Computed values

AuNbS$_3$ [Cmcm, #63], neutral sulfur interstitial, 30-atom supercell, referenced to the pure elements
functional: OFR2
remark: doubtful: it includes the strain energy of another functional's geometry
formation energy: 1.83 eV